Computed values

| compound | symmetry | system | functional | remark | result |
|---|---|---|---|---|---|
| amorphous SiO2 with a surface OH density of 4.1 nm⁻² | - | band of the O-H stretch of OH bonded to Si (2 modes per cell) at the reacting site before the step O-H* + SiHCl3 → O-SiHCl2* + HCl, computational cell 1.5 nm² in area | DFT-PBEsol | such values missed their lab check in r2SCAN+rVV10; one small patch, and a learned potential made the glass | intensity-weighted harmonic frequency ΣI_iω_i/ΣI_i 3742 1/cm |
| host O atom near the interface of a-Al2O3 on a-InGaZnO4 | - | 1.6 Å into the amorphous InGaZnO4 from interface 2, total charge +1, reaction: O-H → H on another O, sought towards the channel's middle | r2SCAN + harmonic transition-state theory | one path at one site in one model; an end point may not be fully relaxed; may include a change elsewhere in the stack; the products have a lower arrangement; only H's modes are counted; no tunnelling; not checked against measurements | reverse H/D kinetic isotope effect at 125 °C 3.6; reverse H/D kinetic isotope effect at 400 °C 2.4 |
| Ir | Fm-3m | interstitial O (O(i)) | DFT (r2SCAN) | not checked against measurements | defect formation energy relative to the lowest-energy O site 0.42 eV |
| RuAl | Pm-3m | B trapped at a vacancy of Al, B next to 8 Ru and 6 Al, including the vacancy's formation, B taken from B2H6 with release of H2, removed Al referred to the pure element | DFT (r2SCAN) | not checked against measurements | solution energy without ZPE correction 2.35 eV; heat of solution with zero-point correction 1.95 eV |
| Si(110) covered with adsorbed chlorine | - | reaction AsH3(g) + Cl* → AsH2* + HCl(g) (exchange with a surface group; the two bonds swap partners) at a surface Si atom, simulation box cross-sectional area: 1.25 nm2 | r2SCAN+rVV10 | not checked against measurements; includes the strain of a crowded layer | ΔE_ads of the pre-reaction complex (negative when bound) -0.18 eV; final-state energy with the by-product desorbed, referenced to the isolated reactants 0.40 eV |
| [Sb(C2O4)(OH)2]⁻ in aqueous solution | - | seesaw, singlet, ligand bound by 2 carboxyl O; ligand, in any protonation state: oxalate | B3LYP-D4/C-PCM with no outer waters | - | max. harmonic vib. freq. 3765 1/cm |
| Lu-substituted wurtzite AlN (16.7% cation-site substitution) | - | (0001) layer under equibiaxial strain of +2%, one Al40Lu8N48 special quasi-random cell, domain-wall-free polarity inversion through the h-BN-like layered structure | r2SCAN+rVV10 | not checked against measurements | ferroelectric switching barrier 250.1 meV per formula unit; ΔE(reversed − initial), same dopant site occupancy 1.8 meV per formula unit; ferroelectric polarization Ps along c, half of the total reversal 2P_s 111.0 μC/cm² |
| HF* + O* → OH* + F* on Mo(111) | - | - | optB88-vdW//rev-vdW-DF2 | not checked against measurements | ΔE of reaction with adsorbates at infinite separation -1.00 eV |
| the aqueous cleavage of the Sn-O bond of Sn(OH)3-OSi(OH)3 (a cluster model of a silicate of Sn) by F⁻ | - | 3 further explicit waters, etchant at 1 mol/L, a path on which the metal first binds the new group | ωB97M-V/SMD//B3LYP-D4 | this method missed its lab check; includes the metal's uptake of water; the metal may hold too few waters; forms with a further bridge, which can be much lower, were left out | E_elec(PC) rel. to isolated reactants -132.1 kJ mol⁻¹ |
| CH3NH(a) → CH3N(a) + H(a) on the Rh(111) facet | - | - | optB88-vdW//rev-vdW-DF2 | not checked against measurements | ΔE of reaction with adsorbates at infinite separation -0.45 eV |
| β-Si3N4 | - | substitutional Hg on the Si site (Hg(Si)), lowest-energy configuration for each charge state | DD-r2SCAN | the supercell may bias an open shell's anisotropy; not checked against measurements | ∂E^f/∂ε_biax, (001) plane, tensile ε > 0, q = -1, EF = VBM -354 meV/%; lowest slope of formation energy vs. tensile strain among defect orientations, uniaxial stress along [100], charge -1, Fermi level at the valence band maximum -185 meV/%; formation energy change per unit tensile strain under [100] uniaxial stress, highest value over orientations, q = -1, EF at the valence band maximum -19 meV/% |
| hydroxylated α-Al2O3(0001), with 15.3 bridging OH per nm² | - | F atom (bonded to Ga; accepting an H bond from O; one of 3 alike) of intact adsorbed GaF3, coverage 0.73 per nm² | r2SCAN ΔSCF on r2SCAN+rVV10 geometries | not checked against measurements | F 1s core-level shift with respect to Ga-bound F in gaseous GaF3 -3.12 eV; initial-state contribution to the fluorine 1s chemical shift from fluorine bonded to gallium in GaF3 vapour -1.98 eV; screening term in ΔEB(F 1s) relative to Ga-bound F in GaF3(g) -1.14 eV |
| decomposition of chemisorbed or physisorbed AlH2 to surface-bound AlH and H on Al/Rh-terminated RhAl(110) | - | - | optB88-vdW//rev-vdW-DF2 | the same calculation in rev-vdW-DF2 missed its lab check | activation energy (Ea) relative to the adsorbed reactant state 0.05 eV |
| bare m-HfO2(-111) surface | - | surface Hf atom (bonded to 6 O and H, and to Si of the adsorbate; 0.8 Å below the adsorbate-free surface's top heavy atom) beside reacted Si2H6 (split into SiH3 (on O) and SiH3 (on Hf)), areal coverage of 0.76 per square nanometer | r2SCAN ΔSCF on r2SCAN+rVV10 geometries | its lab check passed, but had no case like this; its calibration, in a metal, may not carry over; other products may be lower; less sure for a transition metal in a compound | Hf 4f7/2 XPS binding energy referred to the vacuum level of the surface before adsorption and calibrated to a single measured peak 21.40 eV |
| underdense amorphous InGaZnO4 of density 5.53 g/cm³ | - | In atom (with a share of the trapped electrons; neighbours O at 2.07, 2.15, 2.25 and 2.50 Å; nearest metal In at 2.86 Å; 2.55 Å from the defect) at interstitial H (charge -1; as a hydroxyl; nearest metals Zn at 2.5 Å, Zn at 2.5 Å, In at 2.6 Å, Ga at 2.7 Å and Ga at 2.9 Å) | LAK ΔSCF on r2SCAN geometries | not checked against measurements; a learned potential made the glass; metals trap two of the electrons, and in HSE06 such forms are almost never as stable as charge +1; without the cell's charged background, about 0.2 eV higher per unit of positive charge | indium 3d core-level binding energy minus its mean value in the film without defects -0.03 eV |
| encounter complex in the gas-phase silyl-transfer reaction between RuCl2(CO)3 and SiH4 yielding Ru(SiH3)Cl(CO)3 and HCl | - | in the singlet electronic state | ωB97M-V//ωB97X-D3(BJ) | not checked against measurements | relative enthalpy at 298 K (vs. separated reactants) -69.7 kJ mol⁻¹ |